Computed values

compound; symmetry; case; theory; result
WVS3Se; P3m1; neutral Se interstitial, 36-atom cell; r2SCAN; "D(E) averaged from about 0.4 eV below to about 0.4 eV above EF 0.225 states/eV per atom; spin polarization near the Fermi level -37.34 %; net μ_spin per cell 5.477 Bohr magnetons; maximum local spin moment 0.882 Bohr magnetons"
CaMn2As2; P-3m1; P substituting for As, 1 in 12; r2SCAN; "unit-cell parameter a 4.213 Å; c-axis length 6.953 Å; doped-site bond distance d_avg, averaged over the 4 nearest neighbours 2.485 Å; volume change per atom -0.767 %"
monoclinic IPtSr2; P2_1/m; neutral Vac_Sr (7-fold site), 32-atom cell; HSE03; D(E) averaged from about 0.4 eV below to about 0.4 eV above EF 0.313 states/eV per atom
monoclinic AuCuV10; C2/m; -; r2SCAN; "D(E) averaged from about 0.4 eV below to about 0.4 eV above EF 1.018 states/eV per atom; G_VRH 71.60 GPa; VRH Young's modulus 191.2 GPa; energy of mixing ΔE_mix (reference states: V5Au and V5Cu, both in space group Cmmm) -2.169 meV atom⁻¹; Poisson's ratio (Voigt–Reuss–Hill average) 0.335; polycrystalline P-wave velocity 6.027 km s⁻¹"
monoclinic MgN6Ti5; C2/m; Zr_Ti (site 3 of 3), 1 in 15; PBEsol; D(E) averaged from about 0.4 eV below to about 0.4 eV above EF 0.307 states/eV per atom
monoclinic ordered Zn0.375Cd0.625S; Pm; -; SevenNet-l3i5 (machine-learned potential); "isotropic aggregate VS 2.055 km s⁻¹; elastic-constant Debye temperature TD 239.4 K"
tetragonal B2CoIrSr; I-4m2; -; r²SCAN+rVV10; D(E) averaged from about 0.2 eV below to about 0.2 eV above EF 0.202 states/eV per atom
orthorhombic ordered PbSe0.75Te0.25; Cmmm; Sb_Te, 1 in 4; r2SCAN; "unit-cell parameter a 8.853 Å; unit-cell edge length b 12.54 Å; c-axis length 4.405 Å; doped-site bond distance d_avg, averaged over the 6 nearest neighbours 3.123 Å; volume change per atom -0.761 %"